Simulation summary

[r2SCAN] Ga4SiTe4 [I-4]: magnetization M = 0.00 μB per atom